Simulation summary

crystal; system; functional; remark; mean static permittivity; static permittivity normal to the film; static permittivity along a; static permittivity along b; static permittivity along c
perovskite SrTiO₃:Ba (3 Ba_Sr per 4 f.u.); lowest arrangement found, (111) film at +2% biaxial strain, space group Pm, pseudocubic axes a ≤ b ≤ c, single domain at 0 K and fixed strain; PBEsol; "the same calculation in r2SCAN+rVV10 missed its lab check; for one orientation of the dopants; the cell is polar, so this may be a frozen ferroelectric's response; omits the quantum motion that keeps real SrTiO3 non-polar"; 47.5; 45.7; 44.4; 49.0; 49.0